Computed values

## tetragonal Ta4Ir5Sb5 (space group I-4)
GGA-PBEsol results
conduction-band effective mass: 0.57 m₀

## orthorhombic Rb2Li2ZrSe4 (space group C222), same cell size and shape as Rb2Li2ZrTe4
LDA results
calculated band gap E_g: 2.23 eV

## tetragonal ordered Cd0.5Zn0.5S (space group P-4m2), (110)-plane biaxial strain: +1.6%, cell clamped out of plane
GGA-PBEsol results
wavenumber of the lowest-lying optical phonon at the Brillouin zone centre (negative if imaginary): 47.47 cm^-1

## trigonal Na2Ta2Se3S (space group P3m1), (0001) plane strained biaxially by +1%
HSE results
calculated band gap E_g: 0.92 eV

## triclinic C8H6I4 (space group P-1)
TASK results
remark: doubtful
conduction-band effective mass: 4.69 m₀

## C7H9NO2S (space group P1), at 2 GPa
PET-OMAD-S+D3(BJ) (machine-learned potential) results
remark: without LO-TO splitting
highest Γ-point phonon frequency: 3347 cm^-1

## trigonal Ce2HfO6 (space group P-3m1)
LAK results
remark: doubtful
conduction-band effective mass: 4.79 m₀

## trigonal ordered SnTe0.25S1.75 (space group P3m1), (0001)-plane biaxial strain: +3%, cell clamped out of plane
MACE-MPA-0+D3(BJ) (machine-learned potential) results
wavenumber of the lowest-lying optical phonon at the Brillouin zone centre (negative if imaginary): 63.95 cm^-1

## triclinic KGaBr6 (space group P1), same cell size and shape as RbGaBr6
GGA-PBEsol results
Hill-averaged shear modulus G_H: 1.63 GPa
Young's modulus (Voigt–Reuss–Hill average): 4.30 GPa
polycrystalline Poisson's ratio ν (Hill average): 0.319
speed of sound (longitudinal, polycrystalline): 1.377 km s⁻¹
transverse sound velocity v_t of the polycrystalline aggregate: 0.711 km s⁻¹

## cubic Pd7Hg (space group Fm-3m)
OFR2 results
remark: doubtful
density of states within about 0.2 eV of the Fermi energy: 1.602 states/eV per atom

## tetragonal Zr2PtCo3Si4 (space group P-4m2)
GGA-PBEsol results
density of states within about 0.2 eV of the Fermi energy: 0.490 states/eV per atom
Hill-averaged shear modulus G_H: 87.75 GPa
Young's modulus (Voigt–Reuss–Hill average): 230.1 GPa
c11: 304.1 GPa
c12: 131.9 GPa
c13: 159.6 GPa

## rhombohedral Sc2S2Se (space group R-3m)
rev-vdW-DF2 results
hole effective mass m_h* harmonically averaged over directions: 0.379 m₀
Hill-averaged shear modulus G_H: 21.73 GPa
Young's modulus (Voigt–Reuss–Hill average): 54.62 GPa
c11: 111.6 GPa
c12: 29.15 GPa

## monoclinic Zr4MnPdP2 (space group Pm)
GGA-PBEsol results
volume per atom: 17.2 Å3/atom

## tetragonal LaMn2GeSi (space group I4mm), (001) plane strained biaxially by +1%
MS-PBEl results
total magnetic moment per atom: 0.86 μB/atom

## monoclinic Pd4In3Sn3 (space group P2/c)
GGA-PBEsol results
formation energy: -0.44 eV/atom

## W2MoSe6 (space group P-6m2), +1.5% biaxial strain in the (0001) plane
evGW0@r2SCAN results
calculated band gap E_g: 1.44 eV

## BiGaSO6 (space group P312)
GGA-PBEsol results
bulk elastic modulus: 165 GPa

## trigonal Mo2V2STe7 (space group P3m1), +0.5% axial strain in the [0001] direction
PBEsol+DMFT results
largest paramagnetic-state d-shell local moment at long times: 0.749 μ_B
instantaneous d-shell moment (maximum over sites): 2.005 μ_B
effective mass enhancement: 1.636

## triclinic C24H10F24N10Rh2 (space group P-1)
HISS results
calculated band gap E_g: 5.25 eV

## cubic HfZrNiCo (space group F-43m)
MACE-MPA-0 (machine-learned potential) results
wavenumber of the lowest-lying optical phonon at the Brillouin zone centre (negative if imaginary): 50.63 cm^-1

## tetragonal Mg4MnPd5 (space group P4/mmm)
SevenNet-l3i5 (machine-learned potential) results
remark: not the ground state
formation energy: -0.65 eV/atom

## cubic Ge6SiO8 (space group F-43m)
HSE results
calculated band gap E_g: 3.46 eV

## monoclinic WRu3O8 (space group C2/m), at 5 GPa
LDA results
density of states within about 0.4 eV of the Fermi energy: 0.531 states/eV per atom

## orthorhombic Hf3InO (space group Cmcm), (001) plane strained biaxially by +1.5%
MACE-MPA-0 (machine-learned potential) results
E_strain: 5.040 meV per atom
avg. in-plane stress (+ = tension): 3.036 GPa

## hexagonal BaAuP (space group P-6m2)
r²SCAN results
density of states within about 0.2 eV of the Fermi energy: 0.080 states/eV per atom

## triclinic C8H10BrNO (space group P-1)
r2SCAN+D3(BJ) results
formation energy: -0.28 eV/atom

## hexagonal Pt2Ga (space group P63/mmc), same cell size and shape as Pt2Al
r²SCAN results
density of states within about 0.2 eV of the Fermi energy: 0.276 states/eV per atom

## tetragonal BeRuSi (space group I4mm)
r²SCAN results
remark: doubtful: the gap is so narrow that the bands may be crossed or inverted
calculated smallest direct gap: 0.746 eV

## monoclinic Sn5Se7 (space group C2/m)
PET-OMat-S (machine-learned potential) results
bulk elastic modulus: 19 GPa

## rhombohedral P2S2Se (space group R-3m)
LDA results
calculated band gap E_g: 0.29 eV

## tetragonal LiPbTeF (space group P4/nmm)
GGA-PBEsol results
wavenumber of the lowest-lying optical phonon at the Brillouin zone centre (negative if imaginary): 39.48 cm^-1

## monoclinic Mg2Zn5S5Se2 (space group Cm)
HSE results
calculated smallest direct gap: 3.120 eV
median energy of optical transitions: 7.298 eV